Simulation summary

rutile-type TiO₂(110) fluorinated to 5.2 terminal F and 5.2 bridging F per square nanometer, etch step *TiF + *O + HF(g) + H2O(g) → *TiF-F + *O-H + H2O(g) (HF splitting its H-F bond over TiF and O, with H2O as the proton's relay), in-plane supercell area: 1.15 nm2 by r2SCAN+rVV10 (remark: sensitive to the slab's thickness; the saddle covers only a later part of the step; the surface is metastable, as it has a lower form) → Bader charge of the reacting Ti atom at the transition state 2.40 e, Bader charge of the reacting F atom at the transition state -0.64 e
TiN(111), with a full layer of NH in the places of the next N, reaction N-TiF3* + NH3 → N-TiF2(NH2)* + HF (co-reactant's ligand exchange; following N-H* + TiF4 → N-TiF3* + HF; the grafted Ti is bonded to one N of the surface), 0.93 nm² simulation cell by r2SCAN+rVV10 → Bader charge of the reacting Ti atom at the transition state 2.22 e, Bader charge of the reacting F atom at the transition state -0.80 e, Bader charge of the reacting N atom at the transition state -1.28 e, Bader charge of the reacting H atom at the transition state 0.58 e